First-principles data

compound; space group; case; experiment; theory; remark; result
migration of the H atom deeper into Ru at its (10-10) surface; -; θ_H = 1.4 atoms/nm², lowest surface minimum → lowest subsurface minimum ≤ 2.15 Å deep; -; rev-vdW-DF2; -; "overall ΔE‡ (no ZPE correction) 1.19 eV; ΔZPE‡ 0.05 eV; pre-exponential factor at 300 °C 6.6e+12 s⁻¹"
(Y,Ta)-codoped Hf0.5Zr0.5O2 in the non-polar Pbcn phase, with Y on 3.12% and Ta on 3.12% of cation sites; -; zero stress, one Hf15Zr15YTaO64 special quasirandom structure (SQS); -; r²SCAN+rVV10; -; "CN_eff(Y) 5.9; mean bond length at Y sites 2.230 angstrom; CN_eff(Hf) 5.8; mean bond length at Hf sites 2.080 angstrom; CN_eff(Zr) 5.8; mean bond length at Zr sites 2.095 angstrom"
RhF5 on the Al/Rh-terminated (110) surface of RhAl; -; -; -; detailed balance with unit sticking on optB88-vdW//rev-vdW-DF2; the same calculation in rev-vdW-DF2 missed its lab check on binding energies; "log10 of the desorption rate constant in s⁻¹ at 200 °C -63.4; log10 of the desorption rate constant in s⁻¹ at 300 °C -49.5; log10 of the desorption rate constant in s⁻¹ at 400 °C -39.7"
V_O near the a-La2O3/a-SiO2 interface; -; 0.5 Å into the amorphous La2O3 from interface 1, total charge 0, reaction: the O vacancy + H2 → 2 H on its cations; -; DFT-HSE06; "one path at one site in one model; not checked against measurements"; "initial-state energy, EIS, with the lone neutral site and H2 in the gas phase as the energy zero 0.48 eV; transition-state energy, ETS, with the bare neutral site and H2 in the gas phase as the energy zero 0.66 eV; energy of the final state with respect to the neutral site plus free H2 -0.36 eV"
GaInO4Zn; No. 160; Ti dopant on a Zn site, ordered structure, charge state +2, phonon-carrier scattering neglected, directionally averaged; -; HSE06 (partly with r²SCAN force constants) + T-matrix and Boltzmann transport; "the same calculation in r2SCAN missed its lab check on dopants that give free carriers; the defect's scattering is probably a little low; the real, disordered material conducts heat much less well"; "lattice thermal conductivity at room temperature for a defect concentration of 1 × 10¹⁷ cm⁻³ 25.4 W m-1 K-1; κ_lat(300 K) at a defect concentration of 1×10¹⁸ cm⁻³ 25.3 W m-1 K-1; κL at room temperature with 1 × 10¹⁹ defects/cm³ 24.8 W m-1 K-1; κL at room temperature with 1 × 10²⁰ defects/cm³ 21.6 W m-1 K-1; κL at room temperature with 1 × 10²¹ defects/cm³ 13.6 W m-1 K-1"
gas-phase ion-pair formation e⁻ + InMe(AsH3) → In(AsH3)⁺ + CH3⁻ + e⁻; -; -; -; r²SCAN-D4//ωB97X-D3(BJ); not checked against measurements; thermochemical threshold at 0 K 7.55 eV
freestanding (100)-oriented rutile TiO2 (P42/mnm) film 10 cation layers thick; -; before adsorption; -; PBEsol on r²SCAN+rVV10 geometries; "not checked against measurements; these methods wrongly put other TiO2 phases below rutile"; energy difference ΔE relative to the bulk tetragonal rutile (P42/mnm) phase 138.0 meV per cation
molybdenite (MoS2); No. 194; K interstitial; -; DD-RSH-CAM; -; minimum K–S interatomic distance in charge state +1 2.66 angstrom
α-cristobalite SiO2(101) with single silanols (one OH per surface Si) at 4.9 per nm²; -; "reaction O-GaMe2* → O-Ga(CH2)* + CH4 (hydrogen transfer between ligands; following O-H* + GaMe3 → O-GaMe2* + CH4; the grafted Ga is bonded to one O and one OH of the surface), periodic surface cell, 1.63 nm²"; -; ωB97M-V//r²SCAN+rVV10 with a CCSD(T) cluster correction; "not checked against measurements; a lower path may exist; other bonds change too"; reverse barrier height with respect to the products in their adsorbed state 4.46 eV
rutile GeO2; No. 136; As dopant on a Ge site, lowest-energy structure taken separately for each charge; -; DD-r²SCAN; not checked against measurements; "charge-state +1 relaxation volume, Fermi level pinned to the valence band edge -0.9 Å³; relaxation volume in charge state +1 with the Fermi level at the conduction band minimum 7.5 Å³; change in formation energy per unit tensile biaxial strain in the (001) plane for charge state +1 with the Fermi level at the valence band maximum 9 meV/%; formation energy strain slope, uniaxial tension ∥ [100], q = +1, EF − E_VBM = 0 2 meV/%"
the gas-phase dissociative electron attachment e⁻ + SO2Cl → SOCl⁻ + O; -; -; -; r²SCAN-D4//ωB97X-D3(BJ); "not checked against measurements; a ground state's spin is unsure"; thermochemical threshold at 0 K 2.05 eV
gas-phase DEA reaction WH4 + e⁻ → WH3 + H⁻; -; -; -; PBE0-D3(BJ)//ωB97X-D3(BJ); not checked against measurements; thermochemical threshold at 0 K 2.24 eV
α-GaN; -; Ru interstitial, spin state with total moment 0 μB for defect charge +2 and 1 μB for defect charge +1; -; DFT-HSE06; one charge is never the lowest (negative U); "offset ΔQ of the potential energy curve minima for charge states +2 and +1 2.63 amu^½ Å; largest atom displacement on changing charge state, +2/+1 0.20 angstrom"
Cl-terminated Si(100)-(2×1) (one Cl per dimer atom); -; "etch step (*Si)2CCl2 + HCl(g) → (*Si)CHCl2 + *SiCl (HCl breaking the C-Si back bond; once the site has reacted with 1 Cl2; C in place of the reacting Si atom), supercell cross-section 1.18 nm²"; -; transition-state theory on HSE06-D3(BJ)//r²SCAN+rVV10; "r2SCAN+rVV10 missed its lab check on barriers; a lower path may exist; includes the strain of a crowded layer"; "log10 of the forward rate per vacant site (s⁻¹) from the gas at a reactant partial pressure of 1 Torr and 25 °C -32.3; log10 of the forward rate per vacant site (s⁻¹) from the gas at a reactant partial pressure of 1 Torr and 250 °C -17.2; log10 of the forward rate per vacant site (s⁻¹) from the gas at a reactant partial pressure of 1 Torr and 600 °C -9.0; log₁₀[k(25 °C)/s⁻¹] for reaction from the adsorbed complex -26.9; log₁₀[k(250 °C)/s⁻¹] for reaction from the adsorbed complex -10.9"
dangling bond on an N atom bonded to three Ga, near Si3N4/polar-GaN interfaces; -; 0.8 Å into the GaN from interface 2, the N face, (000-1), of GaN against Si3N4, total charge 0, reaction: N-H + H′2 → N-H′ + HH′; -; DFT-r2SCAN; "one path at one site in one model; an end point may not be fully relaxed; the path dips below its start; not checked against measurements"; relative energy of the initial configuration (zero: neutral passivated defect alone + gaseous H2) 0.37 eV
one Li atom on free-standing monolayer 1T-HfSe2 with one Se vacancy in the upper face; -; where it lands from below; -; r²SCAN+rVV10; -; "Li Bader charge 0.91 e; Hirshfeld atomic spin moment, Li 0.00 Bohr magnetons; total magnetization 1 Bohr magnetons; nearest-neighbour Li–Se distance 2.48 angstrom"
atomic phosphorus overlayer on the Mo/Si-terminated tetragonal MoSi2(110) surface; -; cell cross-section 1.25 nm^2; -; RPBE//rev-vdW-DF2; not checked against measurements; "adlayer formation energy per adsorbate at 0.8/nm², with gaseous PH3 and H2 as reference states -1.38 eV; adlayer formation energy per adsorbate at 2.4/nm², with gaseous PH3 and H2 as reference states -1.21 eV; adlayer formation energy per adsorbate at 5.6/nm², with gaseous PH3 and H2 as reference states -0.91 eV; adlayer formation energy per adsorbate at 8.0/nm², with gaseous PH3 and H2 as reference states -0.63 eV; adlayer formation energy per adsorbate at 11.2/nm², with gaseous PH3 and H2 as reference states -0.42 eV; adlayer formation energy per adsorbate at 13.6/nm², with gaseous PH3 and H2 as reference states -0.24 eV"
D022 Pd3Ta; No. 139; -; a = 3.89 Å (TiAl3 type (DO22)); DFT-PBEsol; -; "unit-cell parameter a 3.8757 angstrom; c lattice constant 7.9563 angstrom"
indium-doped germanium (Fd-3m) with a substitutional dopant concentration of 8.1×10²⁰ cm⁻³ (1.85 at.%); -; periodic dopants in the neutral charge state, undoped r2SCAN lattice vectors, spin-orbit effects omitted, bottom of the conduction band taken at L; -; LAK on r²SCAN geometries; not checked against measurements; "Fermi-surface band velocity as a fraction of the undoped band's, corrected for folding by the dopant superlattice 0.99; spectral weight retained by the unfolded band at EF 83 %; In character of the band at the Fermi surface 7.0 %; replaced-atom character of the undoped band at the Fermi surface 1.9 %"
reaction H2O + Ge(OH)3(SGeH3) → Ge(OH)4 + SH(GeH3) in aqueous solution; -; 1 mol dm⁻³ in pure water, undissociated forms, no explicit solvent; -; DLPNO-CCSD(T)/CBS//B3LYP-D4 plus ωB97M-V/SMD solvation; checked against only a few measurements; ΔG of reaction (25 °C) 3.5 kJ/mol
surface reaction SiHI_ads → SiH_ads + I_ads on single-crystal Cu(111); -; -; -; r²SCAN+rVV10//rev-vdW-DF2; the same calculation in rev-vdW-DF2 missed its lab check; activation barrier relative to the adsorbed reactant 0.01 eV
cyclo[CH(SiCl3)CHCHCHCH](ads) on Mo3Si(110), Si-terminated; -; -; -; detailed balance with unit sticking on optB88-vdW//rev-vdW-DF2; the same calculation in rev-vdW-DF2 missed its lab check on binding energies; "log10 of the desorption rate constant in s⁻¹ at 200 °C 9.4; log10 of the desorption rate constant in s⁻¹ at 300 °C 10.9; log10 of the desorption rate constant in s⁻¹ at 400 °C 12.0"
Ta at the Rh Σ3 (112)[1-10] symmetric tilt GB (fcc); -; one Rh atom replaced by solute per 0.71 nm² of GB, 1.4 Å from the boundary plane; -; DFT-r2SCAN; this method missed its lab check; ΔE_seg (bulk Rh substitutional reference, negative = exothermic segregation) 0.13 eV
orthorhombic (Pca2_1) Hf0.5Zr0.5O2(001) ferroelectric capacitor with Mo(110) electrodes at zero bias; -; 8 cation planes thick, ordered alloy, bcc Mo strained to fit the film, single domain, polarization counted from cubic fluorite, with Si in place of all the outermost cations at its top interface, polarized toward the top interface, at the interface that the polarization points away from; -; r²SCAN+rVV10; "not checked against measurements; an interface reacted"; "areal density of Zr(film)–Mo(electrode) contacts 13.9 per nm²; smallest interatomic separation between film-side Zr and electrode-side Mo 2.93 angstrom; mean contact distance d(Zr_film–Mo_electrode) 3.39 angstrom"